formula; system; method; remark; energy relative to the polar orthorhombic Pca2_1 film [meV per formula unit]
polar orthorhombic (Pca21) HfO2 with Sc on 6.25% of the cation sites and compensating vacancies on 1.56% of the O sites; in-plane lattice fixed to the polar phase's (111) plane at -3% biaxial strain, most stable orientation of this phase, one Hf30Sc2O63 special quasirandom structure; r²SCAN+rVV10; not checked against measurements; -1.6
Ca:HfO2 in the antipolar Pbca phase, 6.25 cation% Ca, with compensating V_O on 3.12% of O sites; in-plane lattice fixed to the polar phase's (001) plane at +2% biaxial strain, most stable orientation of this phase, one Hf30Ca2O62 special quasirandom structure; DFT-LDA; not checked against measurements; -36.7
polar orthorhombic (Pca21) Hf0.5Zr0.5O2 with Ca on 6.25% of the cation sites and compensating vacancies on 3.12% of the O sites; in-plane lattice fixed to the polar phase's (111) plane at 0% biaxial strain, most stable orientation of this phase, one Hf15Zr15Ca2O62 special quasirandom structure; r2SCAN meta-GGA; not checked against measurements; 0.0
Hf0.5Zr0.5O2 (monoclinic, P21/c); in-plane lattice fixed to the polar phase's (101) plane at +3% biaxial strain, most stable orientation of this phase, one Hf16Zr16O64 special quasirandom structure; r²SCAN+rVV10; not checked against measurements; -54.6
Pbcn-phase HfO2 with La substituting 6.25% of the cations, compensated by O vacancies at 1.56% of O sites; in-plane lattice fixed to the polar phase's (001) plane at -1% biaxial strain, most stable orientation of this phase, one Hf30La2O63 special quasirandom structure; r²SCAN+rVV10; not checked against measurements; 68.0
P21/c ZrO2 with 12.5% of the cations replaced by Sc, charge-balanced by O vacancies at 3.12% site concentration; in-plane lattice fixed to the polar phase's (001) plane at +2% biaxial strain, most stable orientation of this phase, one Zr28Sc4O62 special quasirandom structure; HSE06 on r²SCAN+rVV10 geometries; "not checked against measurements; the polar phase is strongly distorted"; -91.2
Ti-doped Pbcn HfO2 (6.25 cat.% Ti); in-plane lattice fixed to the polar phase's (001) plane at 0% biaxial strain, most stable orientation of this phase, one Hf30Ti2O64 special quasirandom structure; DFT-LDA; not checked against measurements; 117.8
polar Pca2₁ phase of ZrO2 with 6.25 cat.% Ce; in-plane lattice fixed to the polar phase's (111) plane at +1% biaxial strain, most stable orientation of this phase, one Zr30Ce2O64 special quasirandom structure; HSE06 on r²SCAN+rVV10 geometries; not checked against measurements; 0.0
tetragonal (P42/nmc) Hf0.5Zr0.5O2 co-doped with 6.25 at.% Al and 6.25 at.% Ta (cation basis); in-plane lattice fixed to the polar phase's (001) plane at -2% biaxial strain, most stable orientation of this phase, one Hf14Zr14Al2Ta2O64 special quasirandom structure; DFT-LDA; "the same calculation in r2SCAN+rVV10 missed its lab check; the tetragonal cell is distorted, and is tetragonal only on average"; 12.7
Lu:Hf0.5Zr0.5O2 in the antipolar Pbca phase, 6.25 cation% Lu, with compensating V_O on 1.56% of O sites; in-plane lattice fixed to the polar phase's (001) plane at 0% biaxial strain, most stable orientation of this phase, one Hf15Zr15Lu2O63 special quasirandom structure; r²SCAN+rVV10; not checked against measurements; -11.9
La,Ta co-doped antipolar orthorhombic Pbca HfO2 with 6.25% La and 6.25% Ta on the cation sites; in-plane lattice fixed to the polar phase's (001) plane at 0% biaxial strain, most stable orientation of this phase, one Hf28La2Ta2O64 special quasirandom structure; HSE06 on r²SCAN+rVV10 geometries; not checked against measurements; -9.1
P21/c Hf0.5Zr0.5O2 with 12.5% of the cations replaced by Y, charge-balanced by O vacancies at 3.12% site concentration; in-plane lattice fixed to the polar phase's (111) plane at +2% biaxial strain, most stable orientation of this phase, one Hf14Zr14Y4O62 special quasirandom structure; GGA-PBEsol; "not checked against measurements; the polar phase is strongly distorted"; 7.7
monoclinic (P21/c) ZrO2 with N on 3.12% of the anion sites and compensating vacancies on 1.56% of the O sites; clamped to the polar phase's (111) plane at 0% biaxial strain, in its own lowest orientation, Zr32O61N2 cell; r2SCAN meta-GGA; "not checked against measurements; the monoclinic phase is strongly distorted"; 26.3
P21/c ZrO2 with 6.25% of the cations replaced by In, charge-balanced by O vacancies at 1.56% site concentration; in-plane lattice fixed to the polar phase's (001) plane at +2% biaxial strain, most stable orientation of this phase, one Zr30In2O63 special quasirandom structure; r2SCAN meta-GGA; not checked against measurements; -78.9
P21/c Hf0.5Zr0.5O2 with 3.12% of the cations replaced by Zn, charge-balanced by O vacancies at 1.56% site concentration; in-plane lattice fixed to the polar phase's (001) plane at 0% biaxial strain, most stable orientation of this phase, one Zr16Hf15ZnO63 special quasirandom structure; HSE06 on r²SCAN+rVV10 geometries; not checked against measurements; -54.5
Sn-doped Pbcn HfO2 (6.25 cat.% Sn); in-plane lattice fixed to the polar phase's (001) plane at -2% biaxial strain, most stable orientation of this phase, one Hf30Sn2O64 special quasirandom structure; DFT-LDA; not checked against measurements; 62.6
polar o-phase (Pca21) Hf0.5Zr0.5O2 containing uncompensated O vacancies at a site concentration of 1.56%; in-plane lattice fixed to the polar phase's (111) plane at 0% biaxial strain, most stable orientation of this phase, one Hf16Zr16O63 special quasirandom structure; DFT-LDA; not checked against measurements; 0.0
antipolar Pbca phase of ZrO2; pinned to the (011) surface mesh of the polar phase at -3% biaxial strain, own lowest-energy film orientation; r²SCAN+rVV10; not checked against measurements; -18.4
P21/c HfO2 with 6.25% of the cations replaced by Mg, charge-balanced by O vacancies at 3.12% site concentration; in-plane lattice fixed to the polar phase's (001) plane at -2% biaxial strain, most stable orientation of this phase, one Hf30Mg2O62 special quasirandom structure; DFT-LDA; not checked against measurements; -38.4
HfO2:N in the monoclinic P21/c phase, N on 3.12% of the anion sublattice, compensating V_O on 1.56% of sites; lattice-matched to the (111) plane of the polar phase at -2% biaxial strain, in its own lowest-energy orientation, Hf32O61N2 supercell; r²SCAN+rVV10; "not checked against measurements; the monoclinic phase is strongly distorted"; 11.0
P21/c monoclinic phase of ZrO2 with Sn dopants occupying 6.25% of cation sites; in-plane lattice fixed to the polar phase's (001) plane at 0% biaxial strain, most stable orientation of this phase, one Zr30Sn2O64 special quasirandom structure; DFT-LDA; not checked against measurements; -30.2
polar orthorhombic (Pca21) HfO2 with Y on 12.5% of the cation sites and compensating vacancies on 3.12% of the O sites; in-plane lattice fixed to the polar phase's (111) plane at 0% biaxial strain, most stable orientation of this phase, one Hf28Y4O62 special quasirandom structure; DFT-LDA; not checked against measurements; 0.0
tetragonal (P42/nmc) Hf0.5Zr0.5O2 with Sr on 6.25% of the cation sites and compensating vacancies on 3.12% of the O sites; clamped to the polar phase's (001) plane at -2% biaxial strain, in its own lowest orientation, one quasi-random Hf15Zr15Sr2O62 cell; HSE06 on r²SCAN+rVV10 geometries; "the same calculation in r2SCAN+rVV10 missed its lab check; the tetragonal cell is distorted, and is tetragonal only on average"; -24.6
polar Pca2₁ phase of HfO2 with 12.5 cat.% Ce; in-plane lattice fixed to the polar phase's (111) plane at +2% biaxial strain, most stable orientation of this phase, one Hf28Ce4O64 special quasirandom structure; GGA-PBEsol; not checked against measurements; 0.0